Relaxed structures from a DFT study of these cases:
- an O vacancy with added 2 H near the interface of SiO2 on Si0.75Ge0.25(001) strained to Si
- an O vacancy near the interface of SiO2 on Si0.75Ge0.25(001) strained to Si

They can include metastable forms and reference structures, such as a clean host or a free molecule. Learned potentials proposed many of the starting structures, and made any amorphous part.

A periodic cell (Ge20H8O68Si113, charge +1, net moment 1 μB), relaxed in r2SCAN:
209
Lattice="10.8886 0 0 0 10.8886 0 0.5327 0.1803 30.2467" pbc="T T T"
O 2.818 8.204 0.15
O 8.337 2.711 0.247
Si 4.405 4.121 0.603
Si 1.66 7.106 0.575
Si 3.941 9.327 0.614
Si 1.281 1.284 0.684
Si 7.254 1.567 0.74
Si 7.453 7.38 0.743
Si 9.144 9.109 0.724
Si 9.451 3.786 0.819
Si 2.822 5.421 1.838
Si 5.587 8.209 1.936
Si 2.826 0.048 1.959
Si 5.682 2.776 2.035
Si 8.323 5.53 1.959
Si 0.097 8.211 1.956
Si 8.299 10.854 2.087
Si 0.062 2.618 2.167
Si 4.209 6.782 3.247
Si 4.219 1.411 3.309
Si 1.512 4.08 3.309
Si 1.474 9.561 3.327
Si 7 4.154 3.379
Si 9.704 6.814 3.362
Si 6.86 9.557 3.398
Si 9.621 1.288 3.501
Si 2.886 2.768 4.713
Ge 5.542 5.455 4.743
Si 2.875 8.181 4.654
Si 8.305 8.194 4.713
Ge 5.515 0.034 4.782
Si 8.315 2.765 4.776
Ge 0.147 5.422 4.754
Ge 0.132 10.829 4.838
Ge 1.528 1.401 6.146
Ge 1.538 6.844 6.124
Ge 6.952 6.845 6.143
Si 4.164 9.511 6.131
Ge 6.938 1.416 6.169
Si 4.205 4.085 6.157
Si 9.671 4.07 6.169
Si 9.621 9.486 6.188
Si 8.315 5.437 7.53
Si 2.874 5.459 7.543
Si 5.55 8.204 7.532
Si 11.017 8.164 7.548
Si 2.858 10.882 7.542
Si 0.135 2.737 7.561
Si 5.564 2.762 7.567
Si 8.302 10.896 7.552
Si 4.199 1.383 8.886
Si 9.648 1.382 8.917
Si 1.525 4.08 8.893
Si 6.97 4.09 8.913
Si 4.206 6.844 8.908
Si 9.661 6.797 8.89
Si 1.494 9.526 8.9
Si 6.925 9.543 8.893
Si 8.297 8.17 10.231
Si 2.894 2.754 10.285
Si 8.325 2.752 10.324
Ge 5.569 5.446 10.292
Ge 11.019 5.411 10.293
Si 2.866 8.213 10.305
Ge 5.541 10.908 10.3
Ge 11.012 10.884 10.31
Si 9.605 9.491 11.637
Ge 1.551 1.397 11.696
Ge 6.9 1.429 11.725
Si 4.23 4.078 11.711
Si 9.695 4.061 11.739
Ge 1.53 6.798 11.692
Ge 6.958 6.839 11.691
Si 4.186 9.567 11.726
Si 10.947 8.131 13.004
Si 8.246 10.836 13
Si 11.106 2.744 13.128
Si 2.93 5.441 13.103
Si 8.308 5.426 13.07
Si 5.559 8.21 13.064
Si 5.542 2.794 13.197
Si 2.891 10.952 13.159
Si 9.635 1.296 14.266
Si 1.446 9.472 14.29
Si 9.599 6.815 14.424
Si 6.897 9.541 14.44
Si 1.646 4.089 14.519
Si 6.984 4.145 14.527
Si 4.269 6.846 14.461
Si 4.187 1.473 14.634
Si 10.944 10.769 15.598
Si 8.377 2.641 15.711
Ge 10.995 5.439 15.743
Si 2.786 8.19 15.694
Si 8.287 8.213 15.791
Ge 5.594 10.925 15.919
Ge 5.749 5.669 15.962
Si 3.147 3.05 16.172
O 1.097 0.935 16.305
Si 10.067 3.644 16.971
Si 1.643 6.649 17.016
Si 3.964 9.62 17.096
Si 9.481 9.714 17.08
Si 7.353 1.112 17.17
H 2.652 5.608 17.261
Si 0.791 2.034 17.461
Si 4.727 4.24 17.502
Ge 6.974 7.177 17.499
O 2.288 2.667 17.558
O 8.418 10.846 17.613
H 3.052 10.548 17.823
H 9.657 4.033 18.328
O 10.024 8.943 18.415
O 6.978 1.901 18.546
O 1.12 7.203 18.462
Si 5.372 8.574 18.587
O 11.128 1.219 18.744
O 3.999 4.971 18.799
Si 6.375 3.361 18.938
H 4.083 5.921 18.961
O 7.579 4.464 19.144
O 9.608 6.406 19.205
Si 10.648 7.66 19.196
Si 8.027 6.019 19.379
O 5.988 9.836 19.446
O 4.717 7.545 19.715
Si 10.851 1.251 20.337
O 5.658 3.202 20.373
O 9.264 1.169 20.698
O 11.053 8.139 20.682
O 4.641 0.822 20.877
O 0.573 2.636 20.866
O 7.727 6.365 20.946
Si 5.62 10.434 20.917
O 0.654 10.801 20.956
O 3.157 2.931 21.216
Si 4.653 2.381 21.328
Si 4.523 7.698 21.339
O 1.54 4.987 21.595
Si 10.907 9.458 21.61
O 6.989 10.898 21.611
O 3.003 7.272 21.666
O 4.859 9.238 21.718
Si 8.557 0.239 21.834
Si 1.698 3.364 21.762
O 9.315 9.696 21.828
O 5.498 6.72 22.162
Si 6.99 6.141 22.378
Si 2.292 6.086 22.511
O 5.228 2.55 22.836
O 6.963 4.574 22.799
O 0.755 9.207 23.017
O 8.756 0.934 23.271
O 1.416 2.864 23.271
O 3.442 5.261 23.298
O 1.325 6.723 23.629
O 7.665 6.974 23.592
Si 6.182 3.498 23.737
H 1.889 3.261 24.01
Si 0.635 8.079 24.166
O 9.989 7.749 24.449
O 7.178 2.556 24.59
Si 8.073 1.213 24.698
O 5.301 4.324 24.819
Si 3.901 5.118 24.83
Si 8.558 7.226 24.916
O 7.167 10.813 25.133
O 2.722 4.224 25.509
O 4.059 6.566 25.521
O 1.315 8.611 25.515
O 9.281 1.468 25.743
O 8.711 5.824 25.733
O 7.94 8.373 25.891
O 5.421 8.84 25.927
Si 6.867 9.565 26.129
H 2.808 10.59 26.052
O 0.743 2.702 26.37
Si 4.531 7.662 26.617
Si 2.126 9.434 26.642
Si 2.022 3.583 26.814
Si 10.139 2.253 26.854
O 9.353 3.631 27.22
Si 8.963 5.209 27.208
O 3.231 8.391 27.256
O 3.111 2.64 27.545
O 5.291 4.169 27.626
O 6.914 10.19 27.635
O 5.39 6.85 27.739
O 1.622 4.798 27.796
O 1.097 9.969 27.78
O 10.175 6.053 27.913
O 5.367 1.464 27.957
O 10.341 1.203 28.084
O 7.6 5.386 28.055
Si 4.562 2.84 28.219
Si 6.015 5.466 28.304
Si 6.151 0.249 28.697
Si 0.576 5.552 28.761
Si 11.016 10.784 28.779
O 9.907 9.762 29.398
O 1.381 6.752 29.494
O 5.103 10.218 29.529
H 7.698 7.327 29.557
O 7.223 0.949 29.684
O 4.409 3.137 29.812
O 10.919 4.483 29.84
H 2.343 2.409 29.946
O 5.755 5.386 29.915
O 0.94 0.358 30.1

A periodic cell (Ge20H8O68Si113, charge +1, net moment 1 μB), relaxed in r2SCAN:
209
Lattice="10.8886 0 0 0 10.8886 0 0.5327 0.1803 30.2467" pbc="T T T"
O 2.817 8.197 0.144
O 8.331 2.711 0.241
Si 4.399 4.119 0.638
Si 1.658 7.105 0.588
Si 3.937 9.32 0.619
Si 1.279 1.282 0.703
Si 7.451 7.379 0.748
Si 9.138 9.104 0.738
Si 7.251 1.571 0.755
Si 9.447 3.781 0.826
Si 2.811 5.42 1.842
Si 5.581 8.205 1.931
Si 2.828 0.041 1.957
Si 5.684 2.772 2.046
Si 8.324 5.526 1.952
Si 0.095 8.207 1.955
Si 8.291 10.852 2.085
Si 0.052 2.614 2.171
Si 4.206 6.778 3.249
Si 4.216 1.403 3.311
Si 1.503 4.075 3.311
Si 1.472 9.556 3.329
Si 7.005 4.154 3.384
Si 9.702 6.807 3.361
Si 6.853 9.552 3.396
Si 9.617 1.279 3.506
Si 2.872 8.174 4.64
Si 2.879 2.759 4.696
Ge 0.139 5.413 4.747
Ge 5.539 5.447 4.729
Si 8.299 8.187 4.694
Si 8.315 2.758 4.765
Ge 0.128 10.822 4.827
Ge 5.508 10.911 4.774
Ge 1.523 1.396 6.137
Si 4.199 4.072 6.138
Ge 1.537 6.835 6.112
Ge 6.948 6.84 6.131
Si 4.156 9.501 6.126
Ge 6.933 1.41 6.156
Si 9.665 4.061 6.165
Si 9.614 9.476 6.173
Si 11.018 2.726 7.542
Si 5.553 2.752 7.537
Si 2.875 5.441 7.511
Si 8.306 5.43 7.508
Si 5.546 8.194 7.511
Si 11.006 8.153 7.515
Si 2.847 10.873 7.518
Si 8.294 10.886 7.521
Si 4.191 1.372 8.861
Si 9.636 1.367 8.894
Si 1.526 4.068 8.87
Si 6.954 4.08 8.885
Si 4.205 6.82 8.88
Si 9.655 6.792 8.867
Si 1.478 9.514 8.871
Si 6.922 9.538 8.873
Ge 11.021 5.404 10.245
Si 2.853 8.186 10.244
Si 8.298 8.169 10.2
Si 2.886 2.735 10.252
Si 8.303 2.74 10.278
Ge 5.571 5.436 10.267
Ge 5.533 10.901 10.263
Ge 10.989 10.86 10.274
Si 9.594 9.479 11.632
Ge 1.533 1.365 11.653
Ge 6.896 1.413 11.7
Si 4.224 4.062 11.675
Si 9.684 4.054 11.669
Ge 1.511 6.801 11.66
Ge 6.972 6.835 11.665
Si 4.176 9.527 11.654
Si 11.049 2.71 13.039
Si 2.912 5.428 13.041
Si 8.359 5.439 13.021
Si 10.935 8.117 12.999
Si 5.557 8.211 13.006
Si 8.229 10.823 12.988
Si 2.853 10.861 13.07
Si 5.53 2.782 13.159
Si 9.617 1.288 14.254
Si 1.421 9.441 14.31
Si 1.548 4.087 14.392
Si 7.026 4.158 14.445
Si 4.238 6.864 14.382
Si 6.876 9.524 14.427
Si 4.15 1.357 14.496
Si 9.625 6.805 14.46
Si 10.928 10.782 15.598
Si 8.379 2.671 15.687
Si 2.791 8.153 15.699
Ge 11.058 5.431 15.785
Ge 5.837 5.793 15.831
Si 8.281 8.226 15.798
Si 2.979 2.896 15.875
Ge 5.56 10.919 15.891
O 1.087 0.955 16.304
Si 4.91 3.871 16.625
Si 10.07 3.646 16.983
Si 7.296 1.169 17.114
Si 1.732 6.613 17.103
Si 3.943 9.613 17.09
Si 9.431 9.771 17.093
O 2.34 2.709 17.438
Si 0.823 2.062 17.462
Ge 6.947 7.217 17.532
H 2.78 5.656 17.57
O 8.365 10.917 17.617
H 3.008 10.535 17.794
H 9.639 4.032 18.339
O 4.969 3.859 18.444
O 1.073 7.276 18.445
O 9.952 9.003 18.449
O 6.854 1.974 18.494
Si 5.311 8.585 18.626
O 0.355 1.247 18.778
H 4.138 3.682 18.93
O 7.524 4.5 19.137
Si 6.443 3.328 19.222
O 9.585 6.445 19.213
Si 10.611 7.718 19.196
Si 8.009 6.064 19.407
O 5.904 9.883 19.463
O 4.735 7.548 19.772
Si 10.949 1.267 20.367
O 9.356 1.234 20.727
O 5.899 3.083 20.684
O 11.026 8.169 20.688
O 0.723 2.633 20.892
O 7.745 6.307 20.995
Si 5.646 10.427 20.973
O 0.714 10.803 20.985
O 4.632 0.801 21.063
O 3.323 3.056 21.112
Si 4.563 7.688 21.388
Si 4.716 2.346 21.524
O 7.049 10.955 21.542
O 1.619 4.994 21.632
Si 10.934 9.474 21.642
O 3.035 7.306 21.744
Si 8.603 0.31 21.848
Si 1.847 3.382 21.766
O 4.968 9.207 21.802
O 9.354 9.767 21.88
O 5.513 6.665 22.186
Si 7.006 6.112 22.437
Si 2.331 6.109 22.576
O 6.971 4.549 22.886
O 0.785 9.193 23.037
O 5.147 2.572 23.056
O 8.718 1.033 23.275
O 1.71 2.785 23.25
O 3.477 5.282 23.362
O 7.684 6.978 23.616
O 1.32 6.712 23.666
Si 6.184 3.528 23.882
H 2.088 3.229 24.019
Si 0.648 8.082 24.205
O 9.997 7.768 24.475
Si 8.075 1.222 24.743
O 7.171 2.567 24.712
O 5.338 4.419 24.928
Si 3.903 5.152 24.911
Si 8.571 7.232 24.953
O 7.185 10.797 25.122
O 2.736 4.205 25.53
O 1.341 8.615 25.54
O 4.001 6.606 25.584
O 8.723 5.822 25.747
O 9.306 1.446 25.761
O 7.945 8.375 25.918
O 5.427 8.843 25.945
Si 6.872 9.569 26.15
H 2.799 10.617 26.061
O 0.74 2.701 26.379
Si 4.526 7.693 26.671
Si 2.129 9.465 26.672
Si 2.015 3.579 26.841
Si 10.141 2.251 26.882
O 9.341 3.625 27.219
Si 8.956 5.204 27.23
O 3.242 8.447 27.306
O 3.097 2.636 27.575
O 6.918 10.217 27.637
O 5.258 4.181 27.655
O 1.611 4.812 27.79
O 5.386 6.86 27.77
O 1.079 9.995 27.782
O 10.163 6.049 27.932
O 5.357 1.472 27.968
O 10.335 1.215 28.116
O 7.581 5.377 28.051
Si 4.548 2.841 28.254
Si 6.002 5.467 28.335
Si 6.144 0.258 28.715
Si 0.571 5.552 28.78
Si 11.004 10.789 28.808
O 9.897 9.759 29.404
O 1.377 6.752 29.5
O 5.099 10.21 29.525
H 7.7 7.331 29.559
O 7.215 0.957 29.693
O 4.403 3.133 29.842
O 10.922 4.465 29.839
O 5.755 5.38 29.94
H 2.329 2.398 29.951
O 0.935 0.349 30.122

A periodic cell (Ge20H8O68Si113), relaxed in r2SCAN:
209
Lattice="10.8886 0 0 0 10.8886 0 0.5327 0.1803 30.2467" pbc="T T T"
O 8.318 2.716 0.244
O 2.807 8.205 0.153
Si 4.404 4.109 0.639
Si 1.655 7.103 0.595
Si 3.926 9.328 0.632
Si 1.281 1.287 0.711
Si 9.141 9.11 0.742
Si 7.245 1.571 0.766
Si 9.437 3.783 0.831
Si 7.446 7.387 0.753
Si 2.81 5.417 1.842
Si 5.574 8.212 1.938
Si 2.82 0.049 1.975
Si 8.312 5.531 1.959
Si 0.089 8.206 1.963
Si 5.677 2.77 2.06
Si 8.287 10.854 2.093
Si 10.924 2.61 2.175
Si 4.205 1.412 3.331
Si 1.489 4.078 3.312
Si 4.194 6.785 3.255
Si 1.457 9.562 3.34
Si 6.989 4.162 3.396
Si 9.687 6.813 3.371
Si 6.841 9.56 3.405
Si 9.6 1.286 3.52
Si 2.857 8.182 4.649
Si 2.86 2.772 4.709
Ge 5.519 5.458 4.741
Si 8.284 8.194 4.706
Ge 5.497 0.03 4.79
Si 8.297 2.766 4.779
Ge 0.126 5.418 4.754
Ge 0.111 10.829 4.839
Ge 1.504 1.407 6.148
Ge 1.516 6.848 6.123
Ge 6.928 6.851 6.143
Si 4.137 9.511 6.138
Ge 6.913 1.423 6.177
Si 4.167 4.097 6.154
Si 9.646 4.071 6.177
Si 9.593 9.487 6.186
Si 5.523 2.774 7.542
Si 8.284 5.44 7.52
Si 2.841 5.466 7.541
Si 5.524 8.205 7.525
Si 10.985 8.165 7.528
Si 2.827 10.886 7.531
Si 8.276 10.895 7.542
Si 10.996 2.736 7.554
Si 4.163 1.402 8.869
Si 9.618 1.38 8.912
Si 1.481 4.087 8.893
Si 6.919 4.098 8.896
Si 9.627 6.807 8.878
Si 4.178 6.852 8.909
Si 1.457 9.527 8.886
Si 6.895 9.547 8.891
Si 8.269 8.174 10.22
Si 8.259 2.744 10.28
Si 2.857 2.764 10.265
Ge 10.96 5.412 10.275
Ge 5.542 5.458 10.287
Si 2.831 8.227 10.284
Ge 5.509 10.932 10.261
Ge 10.976 10.873 10.295
Si 9.567 9.491 11.641
Ge 1.51 1.4 11.672
Ge 6.871 1.416 11.721
Si 4.199 4.082 11.696
Si 9.58 4.073 11.693
Ge 1.49 6.798 11.659
Ge 6.935 6.852 11.699
Si 4.149 9.616 11.687
Si 10.971 2.73 13.012
Si 10.911 8.114 12.979
Si 5.542 8.29 12.999
Si 8.203 10.824 13.017
Si 2.868 0.093 13.145
Si 8.231 5.404 13.109
Si 2.893 5.452 13.063
Si 5.514 2.793 13.173
Si 1.415 9.481 14.232
Si 9.571 1.319 14.27
Si 1.487 4.059 14.344
Si 9.573 6.794 14.42
Si 4.251 6.937 14.351
Si 6.85 9.551 14.489
Si 4.189 1.497 14.642
Si 6.877 4.125 14.594
Si 10.894 10.742 15.52
Si 2.772 8.23 15.642
Ge 11.016 5.431 15.71
Si 8.325 2.635 15.767
Si 8.221 8.126 15.793
Ge 5.605 5.728 15.943
Si 2.938 3.086 15.957
Ge 5.588 10.974 16.02
O 1.062 0.807 16.336
Si 10.097 3.621 16.926
Si 1.789 6.568 16.945
Si 3.599 5.064 16.982
Si 9.507 9.598 16.994
Si 3.978 9.57 17.119
Si 7.448 1.057 17.302
Si 0.79 1.973 17.424
O 2.295 2.597 17.441
Ge 6.975 7.039 17.547
O 8.477 10.717 17.608
O 5.899 3.543 17.837
H 3.068 10.431 17.93
H 5.009 3.851 18.079
H 9.764 4.03 18.298
O 10.214 8.843 18.268
H 3.78 4.694 18.427
O 1.258 7.025 18.437
Si 5.396 8.49 18.604
O 11.158 1.238 18.768
O 7.357 1.746 18.799
Si 10.803 7.6 19.128
Si 6.772 3.21 19.161
O 9.709 6.401 19.243
O 7.893 4.352 19.423
O 6.004 9.793 19.433
Si 8.154 5.965 19.457
O 4.755 7.501 19.76
Si 10.94 1.253 20.363
O 5.792 3.183 20.431
O 11.211 8.151 20.591
O 9.37 1.186 20.786
O 4.733 0.808 20.9
O 0.694 2.626 20.888
Si 5.69 10.396 20.91
O 7.804 6.407 20.994
O 0.754 10.798 20.957
O 3.281 2.967 21.175
Si 4.753 2.362 21.355
Si 4.576 7.68 21.366
O 1.627 4.974 21.627
Si 11.009 9.429 21.558
O 7.079 10.853 21.576
O 3.058 7.281 21.744
O 4.932 9.221 21.742
Si 8.642 0.185 21.841
Si 1.822 3.353 21.772
O 9.409 9.649 21.755
O 5.548 6.7 22.198
Si 7.049 6.152 22.41
Si 2.353 6.078 22.561
O 7.027 4.58 22.828
O 5.282 2.544 22.874
O 0.809 9.155 22.985
O 8.807 0.81 23.314
O 1.597 2.811 23.274
O 3.5 5.247 23.344
O 7.709 6.993 23.626
O 1.352 6.688 23.666
Si 6.249 3.495 23.761
H 2.029 3.233 24.024
Si 0.679 8.069 24.171
O 10.033 7.762 24.489
O 7.263 2.538 24.573
Si 8.116 1.171 24.719
O 5.367 4.307 24.853
Si 3.96 5.094 24.876
Si 8.599 7.238 24.954
O 7.17 10.81 25.175
O 2.778 4.195 25.54
O 1.382 8.637 25.491
O 4.101 6.542 25.562
O 9.322 1.435 25.76
O 8.736 5.826 25.752
O 7.978 8.382 25.928
O 5.448 8.821 25.957
H 2.857 10.599 26.111
Si 6.886 9.557 26.172
O 0.764 2.699 26.37
Si 4.556 7.649 26.656
Si 2.157 9.435 26.663
Si 2.04 3.573 26.838
Si 10.166 2.242 26.869
O 9.367 3.617 27.213
Si 8.975 5.195 27.225
O 3.247 8.377 27.276
O 3.111 2.623 27.582
O 5.28 4.168 27.648
O 6.921 10.181 27.672
O 1.625 4.796 27.8
O 5.411 6.845 27.782
O 1.094 9.951 27.775
O 10.181 6.042 27.928
O 5.375 1.461 27.96
O 10.372 1.202 28.102
O 7.605 5.357 28.06
Si 4.567 2.83 28.249
Si 6.024 5.449 28.338
Si 6.145 0.247 28.725
Si 0.582 5.541 28.782
Si 11.034 10.774 28.796
O 9.917 9.765 29.411
O 1.383 6.745 29.504
O 5.08 10.222 29.537
H 7.693 7.337 29.564
O 7.21 0.951 29.707
O 4.423 3.121 29.837
O 10.918 4.465 29.846
O 5.772 5.362 29.943
H 2.336 2.428 29.983
O 0.983 0.345 30.096

A periodic cell (Ge20H8O68Si113), relaxed in r2SCAN:
209
Lattice="10.8886 0 0 0 10.8886 0 0.5327 0.1803 30.2467" pbc="T T T"
O 2.817 8.201 0.139
O 8.33 2.715 0.237
Si 4.405 4.124 0.638
Si 1.658 7.109 0.588
Si 3.938 9.324 0.617
Si 1.281 1.288 0.701
Si 7.453 7.384 0.746
Si 9.141 9.11 0.737
Si 7.251 1.574 0.757
Si 9.444 3.784 0.827
Si 2.813 5.423 1.839
Si 5.582 8.208 1.929
Si 2.828 0.045 1.954
Si 5.685 2.776 2.048
Si 8.323 5.531 1.951
Si 0.096 8.211 1.954
Si 8.292 10.855 2.085
Si 0.05 2.615 2.168
Si 4.207 6.782 3.248
Si 4.215 1.405 3.31
Si 1.503 4.077 3.308
Si 1.473 9.56 3.329
Si 7.006 4.158 3.384
Si 9.701 6.81 3.36
Si 6.852 9.555 3.395
Si 9.617 1.282 3.508
Si 2.871 8.178 4.639
Si 2.878 2.761 4.695
Ge 0.139 5.416 4.745
Ge 5.539 5.451 4.729
Si 8.297 8.189 4.694
Si 8.315 2.762 4.766
Ge 0.129 10.825 4.828
Ge 5.507 10.913 4.774
Ge 1.523 1.399 6.139
Si 4.199 4.074 6.135
Ge 1.536 6.838 6.111
Ge 6.947 6.843 6.132
Si 4.154 9.503 6.127
Ge 6.931 1.414 6.155
Si 9.665 4.064 6.166
Si 9.612 9.479 6.171
Si 11.016 2.729 7.544
Si 5.551 2.754 7.536
Si 2.874 5.443 7.507
Si 8.304 5.432 7.509
Si 5.543 8.196 7.512
Si 11.003 8.156 7.514
Si 2.847 10.877 7.52
Si 8.292 10.889 7.519
Si 4.193 1.375 8.865
Si 9.631 1.37 8.893
Si 1.528 4.072 8.868
Si 6.952 4.081 8.887
Si 4.201 6.819 8.88
Si 9.651 6.795 8.867
Si 1.474 9.518 8.871
Si 6.917 9.544 8.871
Ge 11.02 5.406 10.24
Si 2.847 8.187 10.24
Si 8.291 8.176 10.198
Si 2.887 2.74 10.254
Si 8.3 2.739 10.282
Ge 5.566 5.435 10.268
Ge 5.532 10.902 10.269
Ge 10.983 10.864 10.274
Ge 1.528 1.37 11.65
Si 9.586 9.483 11.633
Ge 6.895 1.411 11.712
Si 4.224 4.064 11.684
Si 9.688 4.056 11.664
Ge 1.507 6.803 11.656
Ge 6.964 6.842 11.658
Si 4.172 9.522 11.652
Si 11.054 2.718 13.043
Si 2.908 5.441 13.039
Si 8.352 5.439 12.999
Si 10.925 8.117 12.994
Si 5.545 8.204 13.012
Si 8.232 10.822 13.005
Si 2.849 10.863 13.059
Si 5.532 2.778 13.168
Si 9.62 1.301 14.266
Si 1.409 9.449 14.301
Si 1.565 4.089 14.397
Si 7.025 4.182 14.434
Si 9.608 6.803 14.449
Si 4.237 6.855 14.399
Si 6.861 9.517 14.434
Si 4.116 1.368 14.494
Si 10.911 10.774 15.6
Si 8.349 2.677 15.682
Si 2.78 8.162 15.684
Ge 11.05 5.432 15.762
Si 8.242 8.192 15.8
Si 3.051 2.981 15.886
Ge 5.718 5.668 15.858
Ge 5.546 10.936 15.882
O 1.086 0.909 16.33
Si 5.166 3.547 16.616
Si 10.067 3.639 16.951
Si 7.25 1.214 17.127
Si 1.715 6.623 17.083
Si 3.943 9.609 17.08
Si 9.38 9.766 17.077
Si 0.837 2.071 17.432
O 2.341 2.735 17.411
Ge 6.894 7.136 17.497
H 2.756 5.674 17.569
O 8.327 10.92 17.578
H 3.015 10.521 17.81
H 9.656 4.035 18.312
O 1.04 7.299 18.415
O 9.911 9.019 18.45
O 5.019 3.825 18.484
O 6.926 1.911 18.607
Si 5.31 8.556 18.605
O 0.375 1.293 18.78
H 4.167 3.702 18.941
O 7.56 4.46 19.191
O 9.564 6.451 19.204
Si 10.581 7.728 19.172
Si 6.46 3.295 19.254
Si 7.992 6.042 19.393
O 5.901 9.854 19.455
O 4.722 7.536 19.769
Si 10.958 1.27 20.358
O 9.366 1.226 20.723
O 5.929 3.069 20.736
O 11.01 8.168 20.671
O 0.722 2.62 20.936
O 7.736 6.317 20.988
Si 5.652 10.409 20.958
O 0.72 10.797 20.965
O 4.646 0.788 21.079
O 3.331 3.033 21.159
Si 4.562 7.68 21.38
Si 4.734 2.332 21.545
O 7.059 10.924 21.533
O 1.628 4.981 21.64
Si 10.941 9.471 21.623
Si 8.607 0.308 21.836
Si 1.853 3.368 21.791
O 3.034 7.304 21.751
O 4.972 9.196 21.8
O 9.371 9.774 21.905
O 5.505 6.658 22.193
Si 7.005 6.114 22.425
Si 2.334 6.102 22.575
O 6.978 4.556 22.9
O 0.804 9.181 23.016
O 5.154 2.558 23.087
O 8.7 1.049 23.261
O 1.699 2.8 23.288
O 3.48 5.281 23.369
O 7.685 6.985 23.608
O 1.318 6.699 23.668
Si 6.19 3.532 23.889
H 2.104 3.243 24.042
Si 0.655 8.08 24.187
O 10.002 7.78 24.469
Si 8.079 1.233 24.735
O 7.183 2.583 24.733
O 5.346 4.426 24.938
Si 3.912 5.158 24.912
Si 8.574 7.24 24.937
O 7.191 10.809 25.126
O 2.747 4.218 25.544
O 1.35 8.614 25.525
O 4.006 6.614 25.584
O 9.321 1.448 25.745
O 8.729 5.832 25.738
O 7.949 8.381 25.911
O 5.432 8.852 25.948
Si 6.879 9.577 26.146
H 2.797 10.622 26.053
O 0.748 2.709 26.384
Si 4.53 7.701 26.669
Si 2.128 9.467 26.659
Si 2.023 3.585 26.847
Si 10.146 2.255 26.872
O 9.342 3.629 27.207
Si 8.959 5.209 27.218
O 3.244 8.456 27.301
O 3.103 2.637 27.579
O 6.925 10.219 27.637
O 5.263 4.184 27.656
O 1.618 4.814 27.801
O 5.387 6.866 27.771
O 1.072 9.995 27.766
O 10.169 6.05 27.923
O 5.362 1.474 27.965
O 7.585 5.384 28.041
O 10.333 1.218 28.107
Si 4.555 2.844 28.255
Si 6.006 5.472 28.332
Si 6.148 0.26 28.713
Si 0.571 5.556 28.781
Si 11.006 10.793 28.799
O 9.902 9.766 29.402
O 1.373 6.759 29.499
O 5.101 10.211 29.52
H 7.704 7.337 29.556
O 7.217 0.959 29.692
O 4.412 3.135 29.841
O 10.916 4.47 29.836
O 5.763 5.383 29.938
H 2.334 2.412 29.956
O 0.95 0.357 30.102
